Computed values

| Crystal | Space group | Case | Method | Remark | Formation enthalpy [eV] |
|---|---|---|---|---|---|
| InLa₂Pd₃Si₄ | P-4m2 | point defect Va_{Si}⁰ (site 3 of 3), pure-element reservoirs, 30-atom supercell | DFT-r2SCAN | - | 1.27 |
| NiSi₃Y₂ | P6/mmm | point defect Bᵢ⁰, pure-element reservoirs, 24-atom supercell | DFT-HSE06 | doubtful: it includes the strain energy of another functional's geometry | 1.50 |
| K₂Te₂Zn | C2/c | point defect Te_{Zn}⁰, pure-element reservoirs, 30-atom supercell | SevenNet-l3i5 (machine-learned potential) | - | 1.76 |
| TaSiTe | P4/nmm | neutral Si-on-Ta antisite, 24-atom cell, from the pure elements | PET-OMat-S (machine-learned potential) | doubtful: it includes the strain energy of another functional's geometry | 2.62 |
| BaMg₄Pd | Pmma | point defect Va_{Ba}⁰, pure-element reservoirs, 24-atom supercell | DFT-PBEsol | - | 2.07 |
| Pb₂S₂SeSn | P1 | point defect Sn_{Se}⁰ (next to 3 Pb and 3 Sn), pure-element reservoirs, 36-atom supercell | TM | doubtful: it includes the strain energy of another functional's geometry | 1.78 |
| Co₂Ni₃Pt | C2/m | point defect Va_{Pt}⁰, pure-element reservoirs, 36-atom supercell | optPBE-vdW | doubtful: it includes the strain energy of another functional's geometry | 1.28 |
| Cd₄HgS₆Zn | P3m1 | point defect Hg_{S}⁰ (site 5 of 6), pure-element reservoirs, 36-atom supercell | DFT-PBEsol | doubtful | 3.73 |
| CaLaSe2 | I41/amd | neutral La-on-Ca antisite, 32-atom cell, from the pure elements | PET-MAD-S 1.6 (machine-learned potential) | - | -0.13 |
| NiPtScSn | F-43m | point defect Va_{Sn}⁰, pure-element reservoirs, 32-atom supercell | DFT-HSE06 | doubtful: it includes the strain energy of another functional's geometry | 3.04 |
| Au14ZnIn | P4/mmm | neutral In interstitial, 32-atom cell, from the pure elements | vdW-DF-C09 | doubtful: it includes the strain energy of another functional's geometry | 3.04 |
| La₂RhSi₃ | P6/mmm | point defect Nᵢ⁰, pure-element reservoirs, 24-atom supercell | DFT-r2SCAN | - | -0.10 |
| CoSe₂Ti₆ | P31m | point defect Co_{Ti}⁰ (12-fold site), pure-element reservoirs, 27-atom supercell | DFT-r2SCAN | - | 1.42 |
| ZrZn3 | P63/mmc | neutral Zn vacancy, 24-atom cell, Zn-rich | PET-MAD-S 1.6 (machine-learned potential) | - | 1.49 |
| ordered Cd₀.₇₅Zn₀.₂₅S₀.₅Te₀.₅ | Pm | point defect Va_{Cd}⁰ (site 1 of 3), pure-element reservoirs, 32-atom supercell | optPBE-vdW | doubtful: it includes the strain energy of another functional's geometry | 2.67 |
| ordered Ga₀.₇₅Al₀.₂₅P₀.₃₇₅As₀.₆₂₅ | Pm | point defect As_{Al}⁰ (site 2 of 2), pure-element reservoirs, 32-atom supercell | DFT-r2SCAN | - | 2.86 |
| PdTiZn₂ | F-43m | point defect Va_{Zn}⁰ (next to 4 Pd and 4 Zn), pure-element reservoirs, 32-atom supercell | WC | doubtful: it includes the strain energy of another functional's geometry | 2.58 |
| Nb4B2SnGe | P-6m2 | neutral Sn-on-Ge antisite, 32-atom cell, from the pure elements | DFT-PBEsol | - | 0.75 |
| I₅In₄Tl | Immm | point defect Inᵢ⁰, pure-element reservoirs, 30-atom supercell | SOGGA | doubtful: it includes the strain energy of another functional's geometry | 1.09 |
| ordered In₀.₆₂₅Ga₀.₁₂₅Al₀.₂₅As | Pm | point defect Va_{In}⁰ (site 1 of 5), pure-element reservoirs, 32-atom supercell | DFT-r2SCAN | doubtful | 3.80 |
| CuPd₂Ta | I4/mmm | point defect Cu_{Pd}⁰, pure-element reservoirs, 32-atom supercell | r2SCAN+D3(BJ)-ATM | - | 1.29 |
| In₄IrPd₃ | P4/mmm | point defect Va_{In}⁰ (next to 6 In and 8 Pd), pure-element reservoirs, 32-atom supercell | DFT-r2SCAN | - | 1.43 |
| Mo₃Te₈Ti | Pmm2 | point defect Va_{Te}⁰ (site 2 of 4), pure-element reservoirs, 24-atom supercell | DFT-r2SCAN | doubtful: it includes the strain energy of another functional's geometry | 2.95 |
| FeIr₆W | P4/mmm | point defect Va_{W}⁰, pure-element reservoirs, 32-atom supercell | DFT-PBEsol | - | 4.09 |